## Ag7In2Ga2Sn in Cmmm
r²SCAN results
a: 5.791 angstrom
unit-cell parameter b: 6.232 angstrom
lattice parameter c: 12.93 angstrom

## IrIn3 in Cmcm, mercury incorporated on the indium sublattice (3-fold site), 1-in-18 replacement
TASK results
average DOS within approximately ±0.4 eV of the Fermi level: 0.349 states/eV per atom

## Cs2Hg3Ge2S8 in P-1, neutral germanium vacancy, 30 atoms per supercell
r²SCAN results
theoretical largest spacing between adjacent energy levels near the Fermi level: 1.733 eV
theoretical energy of the lowest unoccupied state relative to the highest occupied state: 1.733 eV

## TiNb (110) surface in I4/mmm, slab thickness = 8.2 Å
HSE06 results
work function φ: 3.41 eV